{"compound": "BaO6RuSb", "space_group": "P312", "method": "r²SCAN", "G [GPa]": 40.3, "elastic modulus [GPa]": 106, "ν": 0.32, "ρ [g/cc]": 5.44, "inverse volume compressibility [GPa]": 90.9, "elastic anisotropy index Aᵁ": 1.1}
{"compound": "Cu2Zn3", "space_group": "P-3m1", "method": "r²SCAN", "Bader volume averaged over Cu sites [Å^3]": 13.5, "Bader volume averaged over Zn sites [Å^3]": 14.5}
{"compound": "HgO6TeV", "space_group": "C2/c", "method": "r²SCAN", "V–O nearest-neighbor distance [Å]": 1.85, "Te–O nearest-neighbor distance [Å]": 1.93, "Hg–O nearest-neighbor distance [Å]": 2.05}
{"compound": "SnGe4Se5", "space_group": "C2/m", "method": "r²SCAN", "elastic stiffness constant C44 [GPa]": 36.6, "elastic stiffness constant C55 [GPa]": 47.5, "elastic stiffness constant C66 [GPa]": 66.7, "elastic stiffness constant C15 [GPa]": -10.4, "elastic stiffness constant C25 [GPa]": -19.1, "elastic stiffness constant C35 [GPa]": 25.2}
{"compound": "InPt2Sb", "space_group": "P-6m2", "method": "r²SCAN", "bulk modulus B0 [GPa]": 141}
{"compound": "C15H12N2O", "space_group": "P-1", "method": "r2SCAN+rVV10", "density-of-states mass of conduction electrons [m_e]": 6.9, "Nc at 300 K [cm⁻³]": 4.5e+20, "ΔE to next CB [eV]": 0.23, "valence-band hole effective mass [m_e]": 11, "effective hole mass for density of states calculations [m_e]": 11, "effective density of states in the valence band at 300 K [cm⁻³]": 9e+20}
{"compound": "BiGd3O14Sn4", "space_group": "R-3m", "method": "r²SCAN", "Sn–O nearest-neighbor distance [Å]": 2.06, "Gd–O nearest-neighbor distance [Å]": 2.26, "Bi–O nearest-neighbor distance [Å]": 2.32}
{"compound": "Br6GdK3", "space_group": "C2", "method": "r2SCAN+rVV10", "main component Vzz of the EFG tensor at Gd [×10²¹ V/m²]": -1.49, "EFG asymmetry parameter η at the Gd site": 0.02, "size of the Gd NMR quadrupolar coupling CQ [MHz]": 45.7, "highest Gd NQR frequency [MHz]": 22.9}
{"compound": "C9H13N5S2", "space_group": "P-1", "method": "r2SCAN+rVV10", "electron effective mass me* (20° off the b-axis) [m_e]": 3.8, "effective electron mass at 33° to the a* axis [m_e]": 9.1, "me* (10° from c*) [m_e]": 28}
{"compound": "Br3NiRb", "space_group": "P63/mmc", "method": "r2SCAN+U+rVV10", "Bader volume averaged over Rb sites [Å^3]": 28.7, "Bader volume averaged over Ni sites [Å^3]": 10.9, "Bader volume averaged over Br sites [Å^3]": 34.1}
{"compound": "GeRbScSe3", "space_group": "P21/m", "method": "r2SCAN+rVV10", "elastic stiffness constant C46 [GPa]": 5.5}
{"compound": "Pd2Pt5Ta", "space_group": "I4/mmm", "method": "r²SCAN", "real part ε1 of the complex permittivity for 633 nm light": -9.1, "imaginary relative permittivity (2nk) at 633 nm": 27}